DFT results

CDy3S2 (C2/m), spin-orbit: if heavy
functional: anisotropic Eliashberg theory in r²SCAN
superconducting temperature by anisotropic Eliashberg theory in r2SCAN, with any correction for spin-orbit coupling: 0.1 K